DFT results

We ran RPBE on a Si dangling bond (backed by two Si and one O) near the interface of SiO2 on Si(001) (1.2 Å into the Si from interface 1, total charge 0, reaction: Si-H + HCl → Si-Cl + H2) (remark: one path at one site in one model; the reactants have a lower arrangement; not checked against measurements) and found that its ΔE_IS relative to a lone neutral passivated DB and HCl gas is 1.39 eV.